{"formula": "Zn₂CsAsH₂", "sg": "P3̄m1, #164", "xc": "r²SCAN+rVV10", "calculated E_P at the smallest direct gap [eV]": 10.24, "calculated absorption onset offset E_onset − E_g [eV]": 0.25}